Simulation summary

AlZn3Ni4 in Im-3m by PBE => net magnetic moment μ 0.00 μ_B/atom
InMg2SbN4 in Pmn2_1 by r²SCAN => net magnetic moment μ 0.00 μ_B/atom
CoKO3 in Pm-3m by r²SCAN => net magnetic moment μ 0.82 μ_B/atom
trigonal SbI3 by r²SCAN+rVV10 => net magnetic moment μ 0.00 μ_B/atom
VMnF5 in C2/c by r²SCAN+U => net magnetic moment μ 1.00 μ_B/atom
Sc2B3C9 in Pm by PBE => net magnetic moment μ 0.00 μ_B/atom
CeTa4B5 in Cmcm by PBE => net magnetic moment μ 0.00 μ_B/atom
NaOCN in P2_13 by PBE => net magnetic moment μ 0.00 μ_B/atom
ZnNiF4 in Cmmm by r²SCAN => net magnetic moment μ 0.00 μ_B/atom
MnTc2Ti in Fm-3m by r²SCAN => net magnetic moment μ 0.00 μ_B/atom
MnAgF6 in P-1 by r²SCAN+U => net magnetic moment μ 0.25 μ_B/atom
AcKS2 in R-3m by HSE06 => net magnetic moment μ 0.00 μ_B/atom